First-principles data

With r²SCAN on HSE06 geometries, we obtain for the Vac(O)–Vac(O) center in m-O₂Zr (charge +1, spin 1/2, on the O site with 4 Zr at a mean 2.21 Å and the O site with 3 Zr at a mean 2.09 Å, about C1 symmetry, nucleus: Zr with 7 O at 2.06 to 2.27 Å, 3.41 Å from the atom with the most spin) (remark: not checked against measurements) a quadrupolar coupling constant of ⁹¹Zr of -28.2 MHz.
Calculations on interstitial H next to interstitial O in HfZrO4 in Pc (polar orthorhombic phase, Hf and Zr in alternate (001) planes, charge 0, spin 1/2, about C1 symmetry, nucleus: Zr with 8 O at 2.08 to 2.25 Å, 2.23 Å from the atom with the most spin) with HSE06 hybrid DFT (remark: this charge is never the stable one) yield a quadrupolar coupling constant of ⁹¹Zr of 23.6 MHz, an EFG asymmetry (V_xx − V_yy)/V_zz of 0.51, a N↑ − N↓ in the atom's Voronoi cell of -0.011 electrons, a s-orbital spin population in the atom's PAW sphere of -0.002 electrons, an atomic p spin population ρ_p (PAW sphere) of -0.001 electrons and an atomic d spin population ρ_d (PAW sphere) of -0.008 electrons.